[RPBE//rev-vdW-DF2] HCHO* → CH2* + O* on Ru(0001) at a MeCp precoverage of 1.9 nm⁻², supercell area of 1.59 nm² (remark: the clean surface's cell may differ in width): ΔEa,app (covered − clean), with gas-phase reference states = 0.03 eV
[RPBE//rev-vdW-DF2] surface reaction CH3CH2OH(ads) → CH3CH2O(ads) + H(ads) on Cp-covered Mo(110) (2.3 Cp nm⁻²), supercell area of 1.75 nm² (remark: the clean surface's cell may differ in width): ΔEa,app (covered − clean), with gas-phase reference states = 0.51 eV